Simulation summary

* hexagonal LaPdGa (#187), mercury incorporated on the gallium sublattice, 1-in-12 replacement: DFT (LDA) (remark: doubtful: it includes the strain energy of another functional's geometry) substitution energy 0.28 eV
* rhombohedral SrNiSi2 (#166), antimony incorporated on the silicon sublattice, 1-in-16 replacement: AM05 (remark: doubtful: it includes the strain energy of another functional's geometry) substitution energy 0.72 eV
* tetragonal BiAlO3 (#99), titanium incorporated on the aluminum sublattice, 1-in-8 replacement: r2SCAN+D3(BJ)-ATM substitution energy 0.68 eV
* Mg2Si (Fm-3m), Bi substituting for Si, 1 in 16: SevenNet-0 (machine-learned potential) substitution energy -0.06 eV
* orthorhombic ordered Mg0.5Hg0.5Te (#31), indium incorporated on the mercury sublattice, 1-in-8 replacement: PET-OMat-S (machine-learned potential) substitution energy -0.31 eV
* tetragonal Ba2AgZn4Ge3 (#115), magnesium incorporated on the silver sublattice, 1-in-4 replacement: DFT-PBEsol substitution energy 0.06 eV
* L12 TiPt3 (#221), beryllium incorporated on the platinum sublattice, 1-in-24 replacement: DFT-PBEsol substitution energy 1.04 eV
* Hf2NbCN2 (I4mm), Ti substituting for Hf (next to 4 C and 2 N), 1 in 10: SCAN (remark: doubtful: it includes the strain energy of another functional's geometry) substitution energy 0.06 eV
* hexagonal Ba4Mg2RhCu (#187), silver incorporated on the copper sublattice, 1-in-4 replacement: DFT-HSE06 substitution energy -0.41 eV
* monoclinic ordered CdS0.2Te0.8 (#8), phosphorus incorporated on the tellurium sublattice (site 4 of 4), 1-in-12 replacement: PET-MAD-S 1.6 (machine-learned potential) substitution energy 1.23 eV
* monoclinic TiPd2Au4 (#12), tungsten incorporated on the titanium sublattice, 1-in-4 replacement: DFT-r2SCAN substitution energy 2.82 eV
* orthorhombic SrPbHf2O6 (#38), selenium incorporated on the oxygen sublattice (site 4 of 4), 1-in-18 replacement: DFT-PBEsol substitution energy 4.36 eV
* monoclinic Na2MnSnO4 (#10), aluminum incorporated on the manganese sublattice, 1-in-4 replacement: DFT-HSE06 (remark: doubtful: it includes the strain energy of another functional's geometry) substitution energy -1.06 eV
* rhombohedral HgZn5S4Te2 (#146), antimony incorporated on the sulfur sublattice (site 1 of 2), 1-in-8 replacement: DFT (LDA) (remark: doubtful: it includes the strain energy of another functional's geometry) substitution energy 2.40 eV
* trigonal SbTe (#164), rhenium incorporated on the antimony sublattice (site 2 of 3), 1-in-18 replacement: r2SCAN+rVV10 substitution energy 1.62 eV
* rhombohedral In3Te4 (#166), sulfur incorporated on the tellurium sublattice (3-fold site), 1-in-16 replacement: rVV10 substitution energy -0.48 eV